DFT results

1. Co₃PtAl₂ intermetallic in Cm, monoclinic: DFT (PBEsol) electronic DOS in a window of about ±0.2 eV centered on the Fermi energy 1.004 states/eV per atom, spin polarisation in the vicinity of the Fermi level -35.93 %, maximum local spin moment 1.077 μB
2. AuVTe2 in R-3m, at 15 GPa: WC electronic DOS in a window of about ±0.2 eV centered on the Fermi energy 0.420 states/eV per atom
3. NbV₄Rh₅ intermetallic in P4/mmm, tetragonal, +2.4% uniaxial deformation along [100]: optPBE-vdW electronic DOS in a window of about ±0.2 eV centered on the Fermi energy 1.136 states/eV per atom
4. TaSbRh6 in P4/mmm, -3.6% uniaxial strain along [110]: BLYP electronic DOS in a window of about ±0.2 eV centered on the Fermi energy 0.640 states/eV per atom
5. Ru₅Ge₂Si₃ in P2/m, monoclinic, constrained to the Co₅Ge₂Si₃ lattice: DFT (PBEsol) electronic DOS in a window of about ±0.2 eV centered on the Fermi energy 0.222 states/eV per atom
6. Zr5Al2Si3 in R-3m: r2SCAN+D3(BJ)-ATM electronic DOS in a window of about ±0.2 eV centered on the Fermi energy 0.483 states/eV per atom
7. Mg₄Rh₂PtAu intermetallic in R-3m, rhombohedral, under biaxial strain of +1% in the (0001) plane, other dimensions fixed: MS0 electronic DOS in a window of about ±0.2 eV centered on the Fermi energy 0.150 states/eV per atom
8. Co5Al in P-62m, +2% biaxial strain in the (0001) plane, other dimensions held: DFT (PBEsol) electronic DOS in a window of about ±0.2 eV centered on the Fermi energy 1.261 states/eV per atom, spin polarisation in the vicinity of the Fermi level -62.51 %, maximum local spin moment 1.438 μB, MAE per atom (> 0 for easy axis) 0.032 meV per atom, magnetocrystalline anisotropy energy density (positive for an easy axis) 0.460 MJ/m³, orbital magnetic moment μL of the most magnetic species 0.076 μB
9. UNi₄Zn intermetallic in F-43m, cubic, (001) in-plane biaxial strain of +0.8%: r2SCAN meta-GGA electronic DOS in a window of about ±0.2 eV centered on the Fermi energy 0.931 states/eV per atom, strain energy per atom 1.137 meV per atom, mean in-plane stress σ∥ (positive = tensile) 1.861 GPa
10. strontium iridium copper antimonide (Sr₂Ir₄CuSb₃) in P-4m2, tetragonal: DFT (PBEsol) electronic DOS in a window of about ±0.2 eV centered on the Fermi energy 0.523 states/eV per atom
11. Ba2AuAg3Ge4 in P-4m2, on the lattice of Ba2AuAg3Sn4: DFT (PBEsol) electronic DOS in a window of about ±0.2 eV centered on the Fermi energy 0.547 states/eV per atom
12. Rh2NiCuAl4 in Amm2: vdW-DF3-opt1 electronic DOS in a window of about ±0.2 eV centered on the Fermi energy 0.383 states/eV per atom